We ran rev-vdW-DF2 on the reaction Sc(N(CH3)2)2* → Sc(N(CH3)2)* + N(CH3)2* on Sc/Si-terminated ScSi(010) (axes c < a < b) (remark: the saddle has no imaginary mode on a rigid slab) and found that its Sc-N bond length in the transition state (breaking bond) is 3.98 Å, its total net Bader charge of the adsorbed species in the TS geometry is -0.73 e and its ZPE correction to E_a,fwd is -0.03 eV.